First-principles data

formula  space group  case  functional  result
SnSiSSe3  P3m1  -  BEEF-vdW  theoretical band gap 0.5 eV
Cu2ZnSiSSe3  Cm  -  PBE0  lowest optical phonon at the zone centre (negative if imaginary) 68.77 cm⁻¹
HfZrO4  Cmmm  +0.5% biaxial strain in the (100) plane  HSE06+BSE  binding energy of the lowest direct exciton 0.435 eV; refractive index at 589 nm with excitons 2.213
ZrTiCo2Si2  Imma  -  LDA (VWN)  density of states within about 0.4 eV of the Fermi level 0.765 states/eV per atom